Compound; Case; Functional; Remark; Core-level N 1s binding-energy shift (relative to N bonded to 2 C and Si in gaseous SiH2(NEt2)2) [eV]
dehydrated a-SiO2 surface carrying free OH groups (1.4 per nm²) alongside strained, exposed Si atoms; N atom (bonded to 2 C and Si, and to Si of the surface) of intact adsorbed SiH2(NEt2)2, coverage 0.69 per nm²; HSE06 ΔSCF on r2SCAN+rVV10 geometries; "not checked against measurements; one small patch, and a learned potential made the glass; the surface is metastable, as it has a lower form; at best metastable, as a reacted form is lower"; 2.39